DFT results

With r2SCAN meta-GGA, we obtain for Cl substituting for Si at the coincidence interface of Si-terminated NiSi2(111) with Ti-terminated TiN(111) (interfacial solute density of one atom per 0.88 nm², 7:12 surface cells in coincidence at 10.9°, TiN side strained by -2.8% and -2.8%) (remark: not checked against measurements; an idealized interface, with no sites tried inside the TiN; the conductor would break within itself first) a bulk-to-surface segregation energy (substitutional in NiSi₂ to the TiN fracture face, negative when the surface is preferred) of -5.55 eV.